formula, symmetry, theory, remark, formation energy [eV per atom], measured
monoclinic Ga5As4Sb, Cm, PBEsol, -, -0.26, -
Ta2NbWGe2Si6, I4mm, r2SCAN+SOC, -, -0.29, -
LuNbSe4, P2/c, r2SCAN, -, -1.23, -
CaGa2As2O7, R32, r2SCAN+D3(BJ)-ATM, doubtful: it includes the strain energy of another functional's geometry, -2.00, -
orthorhombic CsNa4Cl5 (cesium sodium chloride), Immm, PBEsol, -, -1.82, -
Cd4SnSb, P4/mmm, PBEsol, -, 0.09, -
tetragonal Li2ZnSiS4, I-4, PET-OMAD-S (machine-learned potential), -, -1.04, -
β-B2O3, -, r2SCAN+D3(BJ), -, -2.55, "B2O3 (hexagonal, P3121): formation enthalpy -1272.8 kJ/mol, or -2.6383 eV/atom (298 K)"